| Crystal | Space group | System | Functional | Remark | Result |
|---|---|---|---|---|---|
| CsAgBr₂ | - | slab cut parallel to the (100) plane, about 10 Å thick, with Cu for the outermost Ag | vdW-DF3-opt1 | - | ionization energy 4.93 eV |
| Y3PdAg2 | P4/mmm | - | r2SCAN | - | density of states within about 0.4 eV of the Fermi level 0.663 states/eV per atom |
| TaWSe2Te2 | P3m1 | - | HISS | - | density of states within about 0.4 eV of the Fermi level 0.317 states/eV per atom |
| (110)-oriented MoPt₂SiGe₂ surface | Pmc2₁, no. 26 | 9.9 Å film | mBEEF | - | work function 4.96 eV |
| Zn₃Ga₂Ge₃N₈ | P-4, no. 81 | neutral V_{Ga} defect (site 2 of 2), 32-atom cell | HSE06 | - | calculated widest gap near the Fermi level 1.175 eV; calculated gap between filled and empty levels 0.086 eV; net spin moment of the cell 3 μB; largest spin moment on one atom 0.499 μB |
| Cu8Sn | I4/mmm | (100) surface, 7.8 Å film | PBEsol | - | work function 4.56 eV |
| Nb₁₂InSb₃ | Pmmm, no. 47 | neutral In_{Nb} defect (site 5 of 5), 32-atom cell | r2SCAN | doubtful: the average over energy may be far from the value at the Fermi level itself, and can even change the other way | density of states within about 0.4 eV of the Fermi level 0.705 states/eV per atom |
| MnIr₅Sn₆ | P-62m, no. 189 | close pair | CHGNet 0.3.0 (machine-learned potential) | - | interaction energy of the pair (negative for attraction) 0.269 eV |
| (100)-oriented Sc₂AgGa₂ surface | P4/mbm, no. 127 | 10.1 Å film | vdW-DF3-opt2 | - | density of states within about 0.2 eV of the Fermi level 0.972 states/eV per atom |
| (11-20)-oriented Ta₂TiSiC₄ surface | P3m1, no. 156 | 6.5 Å film | r2SCAN | - | density of states within about 0.2 eV of the Fermi level 0.342 states/eV per atom |
| RuCu₃Zn₄ | P4/mmm, no. 123 | neutral Cu_{Ru} defect, 32-atom cell, from the pure elements | PET-OMat-S (machine-learned potential) | - | defect formation energy -0.08 eV |
| Hf₃SnSe₈ | P2/m, no. 10 | - | SCAN+rVV10 | - | volume 25.6 Å³/atom |
| (10-10)-oriented InGa₃Al₂N₆ surface | P31m, no. 157 | 4.8 Å film | PBEsol | - | electron affinity 4.34 eV |
| Ta₂Mo₂CN₃ | P3m1, no. 156 | - | PET-OMat-S (machine-learned potential) | - | elastic constant C44 227.2 GPa; Poisson's ratio (Hill average) 0.259 |
| RhSn₂ | I4/mcm, no. 140 | Cd_{Sn} defect, 1 in 16 | N12 | - | density of states within about 0.4 eV of the Fermi level 0.440 states/eV per atom |
| BaPt2Ga2 | - | (100) film, about 9 Å thick, with In for the outermost Ga | HSE06 | - | density of states within about 0.2 eV of the Fermi level 0.407 states/eV per atom |
| RbMnO₄ (rubidium permanganate) | Pnma, no. 62 | (001) slab, 11.4 Å film | optPBE-vdW | - | electron affinity 5.38 eV |
| CuSeO₄ (copper selenate) | P-1, no. 2 | N_{O} defect (site 2 of 4), 1 in 24 | PBEsol | - | net spin moment of the cell 5 μB; largest spin moment on one atom 0.609 μB |
| Mn₃WO₆ | R3, no. 146 | Ag_{Mn} defect (site 2 of 3), 1 in 12 | TASK | - | net spin moment of the cell 16 μB; largest spin moment on one atom 4.575 μB |
| W4Cr5 | I4/mmm | - | HSE06 | - | density of states within about 0.4 eV of the Fermi level 0.409 states/eV per atom |
| Fr₂Na₃Br₅ | C2/m, no. 12 | - | r2SCAN | - | volume 36.2 Å³/atom |
| Co₃RhAs₄S₄ | R3, no. 146 | - | r2SCAN | - | onset of strong absorption (10 per μm) 1.599 eV; reflectance at 589 nm 51.45 %; refractive index at 589 nm 5.183; extinction coefficient at 589 nm 2.114; refractive index at 193 nm 1.336; extinction coefficient at 193 nm 2.126 |
| InGaAs2 | Pmc21 | (010) surface, 21.6 Å film | PBEsol | - | ionization energy 4.72 eV |
| Te₄O₉ | R-3, no. 148 | Pb_{Te} defect (6-fold site), 1 in 8 | PBEsol+D3 | doubtful: the moment doesn't fit the electron count, so bands are partly filled on this k-mesh | calculated widest gap near the Fermi level 1.739 eV; calculated gap between filled and empty levels 0.000 eV |